RuAl (Pm-3m), free-standing 1.9 nm thick (110) film, 9 atomic layers, with 7.9 O atoms/nm² adsorbed in an ordered layer on the top face, 300 K, current along [001]
functional: PBEsol on rescaled r²SCAN geometries
remark: not checked against measurements; functionals differ widely on its moments
ballistic conductance per width (Fermi level shifted by -0.2 eV): 29.8 G₀/nm
ballistic conductance per width (Fermi level shifted by -0.1 eV): 27.9 G₀/nm
ballistic conductance per width (Fermi level shifted by +0.1 eV): 27.6 G₀/nm
ballistic conductance per width (Fermi level shifted by +0.2 eV): 24.9 G₀/nm

Ir (Fm-3m), free-standing 1.11 nm thick (111) film, 5 atomic layers, with 7.8 F atoms/nm² adsorbed in an ordered layer on the top face, 300 K, current along [10-1]
functional: PBEsol + non-self-consistent spin-orbit coupling on rescaled r²SCAN geometries
remark: not checked against measurements
ballistic conductance per width (Fermi level shifted by -0.2 eV): 19.6 G₀/nm
ballistic conductance per width (Fermi level shifted by -0.1 eV): 20.0 G₀/nm
ballistic conductance per width (Fermi level shifted by +0.1 eV): 18.9 G₀/nm
ballistic conductance per width (Fermi level shifted by +0.2 eV): 18.0 G₀/nm

WSi2 (tungsten silicide) (I4/mmm, tetragonal), freestanding (110) thin film (t = 0.68 nm), slab of 3 atomic layers, ordered Cl adlayer (5.6 atoms/nm²) on the top surface, 300 K, transport along [1-10]
functional: PBEsol on rescaled r²SCAN geometries
remark: not checked against measurements
ballistic conductance per width: 5.43 G₀/nm
ballistic conductance per cross-sectional area: 0.618 ×10¹⁵ S/m²
ratio to the bulk's ballistic conductance per area: 4.50
ratio to the bulk's conductivity (at the same constant relaxation time): 2.10
share of the ballistic conductance in the majority spin channel: 49 %
ratio to the clean film's ballistic conductance (along the same crystal direction): 0.741

NiAl intermetallic (Pm-3m, cubic), freestanding (100) thin film (t = 1.86 nm), 13 atomic layers, Al-terminated on both sides, T = 300 K, transport along [010]
functional: PBEsol on rescaled r²SCAN geometries
remark: not checked against measurements
ballistic conductance per width: 23.7 G₀/nm
ballistic conductance per cross-sectional area: 0.988 ×10¹⁵ S/m²
ratio to the bulk's ballistic conductance per area: 0.993
ratio to the bulk's conductivity (at the same constant relaxation time): 0.947

Au (Fm-3m, cubic), freestanding (111) thin film (t = 1.91 nm), 8-atomic-layer film with current flowing along [10-1] at 300 K
functional: r²SCAN
remark: not checked against measurements
ballistic conductance per width (Fermi level shifted by -0.2 eV): 21.8 G₀/nm
ballistic conductance per width (Fermi level shifted by -0.1 eV): 21.9 G₀/nm
ballistic conductance per width (Fermi level shifted by +0.1 eV): 22.7 G₀/nm
ballistic conductance per width (Fermi level shifted by +0.2 eV): 23.0 G₀/nm

CoSi2 (cobalt silicide) (Fm-3m, cubic), freestanding (111) thin film (t = 3.07 nm), 30 atomic planes, both sides ending in Si 0.77 Å above the adjacent Co plane as cut, ordered O overlayer adsorbed on the upper side at 8.2 atoms nm⁻², current in the [1-21] direction at 300 K
functional: PBEsol on rescaled r²SCAN geometries
remark: not checked against measurements
ballistic conductance per width (Fermi level shifted by -0.2 eV): 30.5 G₀/nm
ballistic conductance per width (Fermi level shifted by -0.1 eV): 29.2 G₀/nm
ballistic conductance per width (Fermi level shifted by +0.1 eV): 26.1 G₀/nm
ballistic conductance per width (Fermi level shifted by +0.2 eV): 24.5 G₀/nm

Al3Sc intermetallic (Pm-3m, cubic), freestanding (111) thin film (t = 1.89 nm), 8-atomic-layer film with current flowing along [10-1] at 300 K
functional: RPBE on rescaled r²SCAN geometries
remark: not checked against measurements
ballistic conductance per width (Fermi level shifted by -0.2 eV): 11.3 G₀/nm
ballistic conductance per width (Fermi level shifted by -0.1 eV): 10.9 G₀/nm
ballistic conductance per width (Fermi level shifted by +0.1 eV): 8.57 G₀/nm
ballistic conductance per width (Fermi level shifted by +0.2 eV): 9.03 G₀/nm

W (Im-3m), free-standing 3.01 nm thick (100) film, 19 atomic layers, 300 K, current along [001]
functional: PBEsol on rescaled r²SCAN geometries
remark: not checked against measurements
ballistic conductance per width (Fermi level shifted by -0.2 eV): 25.9 G₀/nm
ballistic conductance per width (Fermi level shifted by -0.1 eV): 27.4 G₀/nm
ballistic conductance per width (Fermi level shifted by +0.1 eV): 29.0 G₀/nm
ballistic conductance per width (Fermi level shifted by +0.2 eV): 28.9 G₀/nm